compound & theory & Nb height above the topmost atoms of the clean surface [Å] & off-center displacement of Nb [Å] & d$_{min}$(Nb–Rh) [Å] & d$_{min}$(Nb–Al) [Å] & Bader charge on Nb [e] & maximal displacement magnitude among host atoms [Å] \\
\hline
Nb in place of one Al atom 4.3 Å below the Al/Rh-terminated RhAl(110) surface & rev-vdW-DF2 & -4.25 & 0.06 & 2.57 & 3.02 & 1.34 & 0.12 \\